Calculated properties

With WC, we obtain for Lu2Se3 in P-3m1 (remark: doubtful: it includes the strain energy of another functional's geometry) an energy relative to the R-3c phase of 35.96 meV atom⁻¹.